First-principles data

| Formula | System | Functional | C-H bond length in the transition state (breaking bond) [Å] | ν‡ (magnitude of the imaginary frequency, fixed slab) [cm⁻¹] | Transition-state net Bader charge of the adsorbate [e] | Zero-point vibrational energy correction to the forward reaction barrier [eV] |
|---|---|---|---|---|---|---|
| CH3CH(CH3)OH* → CH3CH(CH2)OH* + H* on Rh(111) at a MeCp precoverage of 1.9 nm⁻² | periodic surface cell of 1.57 square nanometres | rev-vdW-DF2 | 1.52 | 961 | -0.09 | -0.17 |